DFT results

KScRu2O6 (Amm2) / PBE / density of states within about 0.2 eV of the Fermi level: 0.633 states/eV per atom / spin polarisation near the Fermi level: 17.66 % / largest spin moment on one atom: 0.557 μB